short-circuited TiN(111)/Hf0.5Zr0.5O2(001)/TiN(111) capacitor with a polar Pca2_1 film and Ti-terminated electrodes, 8 cation planes thick, ordered alloy, rock-salt TiN strained to fit the film, abrupt single-domain model, polarization counted from cubic fluorite, polarized from bottom to top, with one O vacancy between cation planes 3 and 4 from the bottom, on a site that is threefold in the bulk, one per 79 Å², neutral cell by r2SCAN+rVV10 (remark: not checked against measurements; the film became distorted at an interface) => distance from the emptied site to the nearest Zr (after relaxation) 1.98 Å, distance from the emptied site to the nearest O (after relaxation) 2.43 Å, distance from the emptied site to the nearest Hf (after relaxation) 2.16 Å
short-circuited Ru(0001)/Hf0.5Zr0.5O2(111)/Ru(0001) capacitor with a polar Pca2_1 film, 6 cation planes thick, ordered alloy, hcp Ru strained to fit the film, abrupt single-domain model, polarization counted from cubic fluorite, polarized from bottom to top, with one O vacancy just under cation plane 3 from the bottom (by its place in the cubic fluorite), on a site that is threefold in the bulk, one per 45 Å², neutral cell by r2SCAN+rVV10 (remark: not checked against measurements) => distance from the emptied site to the nearest Zr (after relaxation) 2.32 Å, distance from the emptied site to the nearest O (after relaxation) 2.19 Å, distance from the emptied site to the nearest Hf (after relaxation) 2.33 Å